Relaxed structures from a DFT study of Li on Al's site next to Zn on Al's site in AlN (P63mc)

They can include metastable forms, forms that only their symmetry keeps from distorting, and reference structures, such as a clean host or a free molecule. Many lattices were held, and may come from another functional. Learned potentials proposed many of the starting structures, and made any amorphous part.

A supercell with the defect (78 Al, 1 Li, 80 N and 1 Zn atoms, charge -1, net moment 2 μB), relaxed in HSE06:
160
Lattice="-12.4285 0 0 6.2142 -5.3817 9.9579 -1.5536 13.4542 0" pbc="T T T"
Al -12.42 1.802 0
Al -3.111 1.807 0.005
Al -1.56 4.494 0.003
Al -12.421 7.166 0.003
Al -9.316 7.165 0.002
Al -6.214 7.18 -0.001
Al -3.115 7.168 0.004
Al -1.548 9.781 0.028
Al -4.659 9.87 0
Al -6.222 12.56 0.006
Al -3.173 12.608 0.031
N -7.744 -0.9 1.904
N -4.672 -0.897 1.903
N -1.663 -0.826 1.871
N -9.305 1.816 1.904
N -6.214 1.793 1.899
N -3.12 1.818 1.904
N -0.014 1.814 1.91
N -10.873 4.48 1.902
N -7.758 4.492 1.901
N -4.668 4.487 1.896
N -1.561 4.493 1.903
N -9.315 7.164 1.905
N -6.214 7.179 1.9
N -3.122 7.158 1.901
N 0.012 7.153 1.901
N -1.551 9.732 1.868
N -10.866 9.844 1.907
N -7.764 9.862 1.901
N -4.658 9.868 1.898
N -10.787 -0.845 2.079
Al -7.769 0.893 2.482
Al -4.66 0.897 2.486
Al -1.566 0.909 2.496
Al -10.872 0.963 2.491
Al -9.312 3.597 2.482
Al -6.212 3.583 2.483
Al -3.114 3.599 2.491
Al -0.009 3.599 2.49
Al -10.871 6.269 2.488
Al -7.759 6.28 2.491
Al -4.668 6.275 2.491
Al -1.557 6.284 2.489
Al -9.315 8.959 2.486
Al -6.209 8.973 2.489
Al -3.106 8.958 2.493
Al 0.002 8.954 2.493
Al -10.819 11.63 2.491
Zn -1.593 11.635 2.479
Al -7.76 11.658 2.49
Al -4.665 11.669 2.494
N -9.308 -1.799 4.399
N -6.209 -1.795 4.391
N -3.108 -1.794 4.396
N -7.766 0.896 4.388
N -4.659 0.896 4.39
N -1.558 0.904 4.399
N 1.554 0.913 4.399
N -9.32 3.591 4.385
N -6.211 3.584 4.383
N -3.11 3.593 4.391
N -0.004 3.594 4.392
N -7.763 6.281 4.395
N -4.665 6.279 4.389
N -1.557 6.28 4.39
N 1.552 6.276 4.388
N -9.318 8.97 4.386
N -6.211 8.97 4.388
N -3.109 8.967 4.393
N 0.002 8.964 4.396
N 0.007 -1.791 4.514
Al -7.76 -0.897 4.981
Al -4.657 -0.9 4.983
Al -1.551 -0.895 4.988
Al 1.558 -0.894 4.98
Al -9.316 1.796 4.975
Al -6.212 1.79 4.975
Al -3.109 1.797 4.982
Al -0.006 1.797 4.981
Al -7.764 4.479 4.963
Al -4.662 4.487 4.982
Al -1.558 4.489 4.982
Al 1.552 4.484 4.974
Al -9.325 7.179 4.965
Al -6.207 7.182 4.989
Al -3.112 7.177 4.986
Al -0.004 7.175 4.979
Al -7.764 9.865 4.981
Al -4.657 9.868 4.986
Al -1.553 9.866 4.988
Al 1.552 9.862 4.98
N -6.218 -3.587 6.871
N -3.106 -3.589 6.88
N -0.001 -3.602 6.896
N 3.104 -3.587 6.88
N -7.765 -0.896 6.88
N -4.661 -0.9 6.884
N -1.563 -0.89 6.894
N 1.566 -0.888 6.89
N -6.213 1.788 6.875
N -3.109 1.795 6.881
N -0.001 1.797 6.883
N 3.11 1.794 6.874
N -7.766 4.473 6.858
N -4.663 4.479 6.871
N -1.556 4.485 6.882
N 1.554 4.484 6.872
N -9.331 7.181 6.859
N -6.214 7.177 6.892
N -3.111 7.174 6.877
N -0.003 7.173 6.876
Al 0.001 -1.795 7.448
Al -7.771 6.277 7.396
Al -6.214 -1.798 7.476
Al -3.107 -1.799 7.48
Al 3.11 -1.792 7.469
Al -7.767 0.897 7.468
Al -4.659 0.893 7.47
Al -1.556 0.898 7.472
Al 1.555 0.899 7.467
Al -6.208 3.584 7.462
Al -3.112 3.589 7.477
Al -0.002 3.591 7.47
Al 3.106 3.586 7.457
Al -4.659 6.272 7.515
Al -1.561 6.281 7.475
Al 1.549 6.279 7.458
Al -6.217 8.976 7.516
Al -3.114 8.963 7.479
Al -0.001 8.966 7.473
Al 3.109 8.976 7.463
N 3.092 3.573 9.35
N 4.438 6.15 9.287
N -1.556 -4.488 9.377
N 1.557 -4.483 9.374
N 4.652 -4.463 9.357
N -4.677 -4.378 9.362
N -6.231 -1.77 9.373
N -3.096 -1.78 9.377
N 0.003 -1.796 9.362
N 3.104 -1.785 9.369
N -4.656 0.89 9.37
N -1.545 0.897 9.372
N 1.549 0.899 9.367
N 4.656 0.904 9.369
N -6.203 3.569 9.355
N -3.095 3.562 9.374
N 0.002 3.59 9.368
N -4.581 6.211 9.36
N -1.539 6.279 9.37
N 1.54 6.276 9.35
Li -6.132 7.227 9.885
Al -3.127 -3.594 9.953
Al -0.006 -3.591 9.953
Al -4.661 -0.906 9.956
Al -1.546 -0.897 9.953
Al 1.548 -0.896 9.952
Al -4.651 4.487 9.956
Al -1.557 4.486 9.955
Al -3.125 7.159 9.954
